Simulation summary

amorphous InGaZnO4, Zn atom (bonded to 5 O; 3.19 Å from the defect) at an O vacancy (charge +2; the missing O was bonded to 1 In, 2 Ga and 1 Zn; nearest metals In at 2.3 Å, Zn at 2.3 Å, Ga at 2.4 Å, Ga at 2.7 Å and Ga at 2.9 Å) / LAK on r2SCAN geometries (remark: such values missed their lab check; a learned potential made the glass; includes a lasting rearrangement of the glass; the sign means little, as η is near 1) / ⁶⁷Zn quadrupolar coupling constant C_Q: 21.8 MHz